Calculations on S substituting for N (next to 4 Al, 1 Mo and 1 Zr) in ZrAlMoN3 (I4mm) (16.7% S) with DFT-PBEsol yield a DOS within ~0.4 eV of E_F of 0.371 states/eV per atom. With r²SCAN+rVV10, we obtain for a neutral Te monovacancy (VTe) in CrPd5Te (P4/mmm) (periodic cell with 28 atoms) (remark: not the ground state) a DOS within ~0.4 eV of E_F of 0.806 states/eV per atom, a spin polarization near the Fermi level of 47.81 %, a total spin moment m_s of the cell of 13.79 μB and a highest spin moment of any atom of 3.520 μB. Calculations on Ge on the Si site (GeSi) (site 2 of 3) in La2Pt3NiSi4 (C222) (1 out of 12) with DFT-r2SCAN yield a DOS within ~0.4 eV of E_F of 0.507 states/eV per atom. Calculations on Ge on the Si site (GeSi) in HfRh4Zn2Si (P4/mmm) (1 out of 4) with HSE12 yield a DOS within ~0.4 eV of E_F of 0.167 states/eV per atom. Calculations on Cl substituting for Te (12-fold site) in Pd20Te7 (R-3) (1 in 14) with r²SCAN+rVV10 yield a DOS within ~0.4 eV of E_F of 0.450 states/eV per atom. With DFT-r2SCAN, we obtain for Zn on the Pt site (ZnPt) in FeCoPtNi5 (P4/mmm) (1 out of 4) a DOS within ~0.4 eV of E_F of 0.800 states/eV per atom, a spin polarization near the Fermi level of -63.80 %, a total spin moment m_s of the cell of 34.68 μB and a highest spin moment of any atom of 3.175 μB. With SOGGA, we obtain for a neutral Ge-on-Ni antisite (12-fold site) in Ni6Zn2Ge (P-62m) (27-atom cell) a DOS within ~0.4 eV of E_F of 0.796 states/eV per atom. With BEEF-vdW, we obtain for neutral antisite Ru on the Pt sublattice (RuPt) in RuPt (P4/nmm) (periodic cell with 36 atoms) a DOS within ~0.4 eV of E_F of 1.004 states/eV per atom. With DFT (LDA), we obtain for P on the S site (PS) in 2H-niobium(IV) sulfide (25% P substitution) a DOS within ~0.4 eV of E_F of 0.455 states/eV per atom. Calculations on a neutral W monovacancy (VW) (site 2 of 6) in ZrTaW14 (Cmmm) (periodic cell with 32 atoms) with r²SCAN+SOC yield a DOS within ~0.4 eV of E_F of 0.473 states/eV per atom. With r²SCAN+SOC, we obtain for a neutral La interstitial in La4Rh3 (I-43d) (28-atom cell) (remark: doubtful: the average over energy may be far from the value at the Fermi level itself, and can even change the other way) a DOS within ~0.4 eV of E_F of 0.685 states/eV per atom. With vdW-DF, we obtain for a neutral Zn-on-Si antisite (next to 1 Si and 2 Zn) in Y3Zn2Si4 (C2/m) (27-atom cell) a DOS within ~0.4 eV of E_F of 0.362 states/eV per atom. Calculations on tricopper germanide (P6_3/mmc) with optPBE-vdW yield a DOS within ~0.4 eV of E_F of 0.280 states/eV per atom. Calculations on Fe2CoAl4 (I4/mmm) with DFT-PBEsol (remark: doubtful: the average over energy may be far from the value at the Fermi level itself, and can even change the other way) yield a DOS within ~0.4 eV of E_F of 0.770 states/eV per atom. With DFT-r2SCAN, we obtain for neutral antisite Ga on the Ni sublattice (GaNi) in Ca3Ni2Ga3 (P-1) (periodic cell with 32 atoms) a DOS within ~0.4 eV of E_F of 0.495 states/eV per atom. Calculations on Zr6AlC4 (P2_1/m) with r²SCAN+SOC yield a DOS within ~0.4 eV of E_F of 0.339 states/eV per atom. With DFT-PBEsol, we obtain for a neutral Zn monovacancy (VZn) in Pd6ZnBi (P4/mmm) (periodic cell with 32 atoms) a DOS within ~0.4 eV of E_F of 0.737 states/eV per atom. Calculations on Ti5RhSb2 (I4/mcm) with DFT-r2SCAN yield a DOS within ~0.4 eV of E_F of 1.148 states/eV per atom. With r²SCAN+SOC, we obtain for a neutral Zr monovacancy (VZr) (13-fold site) in Zr6AuSn2 (P31m) (periodic cell with 27 atoms) a DOS within ~0.4 eV of E_F of 0.989 states/eV per atom. With DFT-PBEsol, we obtain for a neutral Al monovacancy (VAl) in Ni5AlAs (P4/mmm) (periodic cell with 28 atoms) a DOS within ~0.4 eV of E_F of 0.975 states/eV per atom. With DFT-r2SCAN, we obtain for neutral antisite Co on the Hf sublattice (CoHf) in Hf2Co3Si4 (P2_1/c) (periodic cell with 36 atoms) a DOS within ~0.4 eV of E_F of 0.434 states/eV per atom, a spin polarization near the Fermi level of 0.41 %, a total spin moment m_s of the cell of 1.97 μB and a highest spin moment of any atom of 1.683 μB. Calculations on Zr on the La site (ZrLa) in La3HfSb5 (P6_3/mcm) (1 out of 12) with mTASK (remark: doubtful: the average over energy may be far from the value at the Fermi level itself, and can even change the other way) yield a DOS within ~0.4 eV of E_F of 0.246 states/eV per atom. With DFT-r2SCAN, we obtain for 3R-lithium titanium disulfide a DOS within ~0.4 eV of E_F of 0.544 states/eV per atom. With DFT-PBEsol, we obtain for YScAgHg3 (P1) (remark: doubtful: the cells may differ in a second way, such as a distortion that only some of them made, so their differences needn't come from the stated change) a DOS within ~0.4 eV of E_F of 0.521 states/eV per atom.